amorphous SiO2 film surface with an areal OH density of 4.1/nm², reaction C3H9OSi* + H* → C3H10OSi at a full inhibitor layer of hexamethyldisilazane (bound by SiMe3(NHSiMe3) + H* → SiC3H9* + SiC3H11N; 2.8 per nm²), supercell area of 1.45 nm²
functional: ωB97M-V//r2SCAN+rVV10
remark: r2SCAN+rVV10 missed its lab check on layers' densities and losses; a lower path may exist; an unconfirmed saddle; one patch of a glass that a learned potential made; the slab has a lower form
activation barrier: 1.52 eV